Computed values

cubic TmIn3 (Pm-3m), (1 1 1) facet, 5.3 Å film / DFT (r2SCAN) (remark: doubtful: the cell isn't fully relaxed) / magnetic moment 0.38 Bohr magnetons per atom
Rb3NiO2 (P42/mnm) / hybrid DFT (HSE06) / magnetic moment 0.17 Bohr magnetons per atom
tetragonal MnCo3Al4 (P4/mmm) / WC / magnetic moment 0.23 Bohr magnetons per atom
monoclinic Fe3Pt2Ni (C2/m), (1 0 0) facet, 12.8 Å film / HSE12s / magnetic moment 1.94 Bohr magnetons per atom
monoclinic Fe5Pb (P2/m) / SOGGA / magnetic moment 1.88 Bohr magnetons per atom
MgCoO3 (R-3) / DFT-PBEsol / magnetic moment 0.20 Bohr magnetons per atom
MnIr2Al4, film with its surfaces parallel to the (0001) planes, about 13 Å thick (on the ordered crystal's own axes), with Ga for the outermost Al / DFT-PBEsol / magnetic moment 0.45 Bohr magnetons per atom
orthorhombic RhMoO5 (Pmma) / DFT-PBEsol / magnetic moment 0.05 Bohr magnetons per atom